Calculations on HfTi2N3 (C2/m) with SCAN yield an electronic density of states near the Fermi level (within about 0.4 eV) of 0.371 states/eV per atom.
Calculations on Te (C2/m) with PBEsol (remark: doubtful: the k-mesh, or the interpolation on it, may be too coarse) yield an electronic density of states near the Fermi level (within about 0.4 eV) of 0.450 states/eV per atom.
With r²SCAN, we obtain for dititanium carbide (Fd-3m) an electronic density of states near the Fermi level (within about 0.4 eV) of 0.503 states/eV per atom.
Calculations on HfMoWTiO8 (Pmmm) (-1% biaxial strain in the (100) plane) with PBE (remark: doubtful: the average over energy may be far from the value at the Fermi level itself, and can even change the other way) yield an electronic density of states near the Fermi level (within about 0.4 eV) of 0.484 states/eV per atom.
Calculations on Hf2TiVN4 (P2/m) (-1.6% biaxial strain in the (001) plane) with PBE yield an electronic density of states near the Fermi level (within about 0.4 eV) of 0.368 states/eV per atom, a largest atomic spin magnetic moment of 1.114 Bohr magnetons, an energy difference ΔE with respect to the unstrained lattice of 8.492 meV atom⁻¹ and a mean biaxial stress (tension positive) of -8.215 GPa.
With PBE, we obtain for Sr2FeOsO6 (P4/mmm) (P4/mmm order with 33% unlike pairs) (remark: doubtful) an electronic density of states near the Fermi level (within about 0.4 eV) of 0.435 states/eV per atom and a largest atomic spin magnetic moment of 3.366 Bohr magnetons.
Calculations on HfNbTi2O8 (Pmmm) (+2% biaxial strain in the (001) plane, other dimensions held) with PBEsol yield an electronic density of states near the Fermi level (within about 0.4 eV) of 0.445 states/eV per atom, an energy difference ΔE with respect to the unstrained lattice of 15.72 meV atom⁻¹ and a mean biaxial stress (tension positive) of 11.10 GPa.
With PBE, we obtain for ReMoO6 (P21/m) (+2.25% shear strain between [001] and [010]) an electronic density of states near the Fermi level (within about 0.4 eV) of 0.175 states/eV per atom, an energy difference ΔE with respect to the unstrained lattice of 4.054 meV atom⁻¹ and a τ_shear of 4.153 GPa.
Calculations on Sn3Si3C4Ge2 (Cm) with PBE yield an electronic density of states near the Fermi level (within about 0.4 eV) of 0.127 states/eV per atom.
With TPSS, we obtain for SbB2N3 (Cmcm) (on the lattice of AlB2N3) an electronic density of states near the Fermi level (within about 0.4 eV) of 0.153 states/eV per atom.
With PBE, we obtain for ordered CoGe0.5Si0.5 (P21/c) (remark: doubtful) an electronic density of states near the Fermi level (within about 0.4 eV) of 0.651 states/eV per atom.
With PBE+D3(BJ), we obtain for V2WMoS8 (Pmm2) (-0.75% biaxial strain in the (010) plane) (remark: doubtful) an electronic density of states near the Fermi level (within about 0.4 eV) of 0.457 states/eV per atom.
Calculations on HfZr6TiN8 (P2/m) (+3% uniaxial strain along [010], other dimensions held) with r²SCAN yield an electronic density of states near the Fermi level (within about 0.4 eV) of 0.347 states/eV per atom, an energy difference ΔE with respect to the unstrained lattice of 14.37 meV atom⁻¹ and a longitudinal stress in uniaxial tension (+) or compression (−) of 12.83 GPa.
Calculations on NbWTi2O8 (Pm) (+3.6% biaxial strain in the (100) plane, other dimensions held) with PBEsol yield an electronic density of states near the Fermi level (within about 0.4 eV) of 0.499 states/eV per atom, an energy difference ΔE with respect to the unstrained lattice of 41.19 meV atom⁻¹ and a mean biaxial stress (tension positive) of 15.78 GPa.
With RPBE, we obtain for zirconium dodecaboride (Fm-3m) an electronic density of states near the Fermi level (within about 0.4 eV) of 0.100 states/eV per atom.
Calculations on TiZr3SSe7 (P3m1) with PBE+D3(BJ) yield an electronic density of states near the Fermi level (within about 0.4 eV) of 0.201 states/eV per atom.
With PBEsol, we obtain for TiNbW2Co8 (P3m1) (+2.25% biaxial strain in the (11-20) plane, other dimensions held) an electronic density of states near the Fermi level (within about 0.4 eV) of 1.533 states/eV per atom, a spin polarization around the Fermi energy of -4.76 %, a largest atomic spin magnetic moment of 0.607 Bohr magnetons, an energy difference ΔE with respect to the unstrained lattice of 21.16 meV atom⁻¹ and a mean biaxial stress (tension positive) of 12.38 GPa.
Calculations on copper diarsenate (C2) (+1% biaxial strain in the (100) plane) with PBE (remark: not the ground state) yield an electronic density of states near the Fermi level (within about 0.4 eV) of 0.165 states/eV per atom, a spin polarization around the Fermi energy of 0.59 %, a largest atomic spin magnetic moment of 0.582 Bohr magnetons, an energy difference ΔE with respect to the unstrained lattice of 1.010 meV atom⁻¹ and a mean biaxial stress (tension positive) of 1.181 GPa.
Calculations on L10 MnPd (P4/mmm) with LDA yield an electronic density of states near the Fermi level (within about 0.4 eV) of 0.556 states/eV per atom and a largest atomic spin magnetic moment of 3.549 Bohr magnetons. Experimentally, MnPd (CuAuI type, P4/mmm) has an ordered moment of 4.4 μB (for Mn, 298 K, neutron diffraction).
Calculations on NbTiReWS8 (Pmm2) with PBE yield an electronic density of states near the Fermi level (within about 0.4 eV) of 0.459 states/eV per atom.
With RPBE, we obtain for TiV2NbO8 (Cmmm) an electronic density of states near the Fermi level (within about 0.4 eV) of 0.445 states/eV per atom, a spin polarization around the Fermi energy of 93.42 % and a largest atomic spin magnetic moment of 1.101 Bohr magnetons.
With LDA, we obtain for Mo3ReS6Se2 (Cm) an electronic density of states near the Fermi level (within about 0.4 eV) of 0.229 states/eV per atom.
With LDA, we obtain for Ti3VSi8 (C222) (+2% biaxial strain in the (001) plane, other dimensions held) an electronic density of states near the Fermi level (within about 0.4 eV) of 0.357 states/eV per atom.
Calculations on AgCdC12 (P6/mmm) with r²SCAN yield an electronic density of states near the Fermi level (within about 0.4 eV) of 0.076 states/eV per atom.